{"formula": "MnGaGe", "sg": "P4/nmm", "case": "-0.5% biaxial strain in the (100) plane", "xc": "PBE", "remark": "doubtful", "spin polarisation near the Fermi level [%]": -35.17}